Computed values

Sr2ZnTeO6 (C2/m), (31-1) surface | r2SCAN | surface energy: 1.15 J/m^2
CoMn$_3$Si$_4$ (No. 146), (0001) face | r2SCAN | surface energy: 1.98 J/m^2
TbLi$_3$Te$_3$ (No. 148), (0001) face | r²SCAN+rVV10 | surface energy: 0.34 J/m^2
PtC$_8$S$_4$F$_{12}$ (No. 14), (010) face | r²SCAN+D4 | surface energy: 0.09 J/m^2
SnHgAg$_2$Se$_2$S$_2$ (No. 7), (230) face | r²SCAN+rVV10 | surface energy: 0.36 J/m^2
Ta$_5$TiC$_3$ (No. 12), (010) face | r2SCAN | surface energy: 3.08 J/m^2
hexagonal NiMg$_2$, (11$\bar{2}$1) face, non-spin-polarized | r2SCAN | surface energy: 1.24 J/m^2
AlMnZr (No. 38), (011) face | r2SCAN | surface energy: 1.87 J/m^2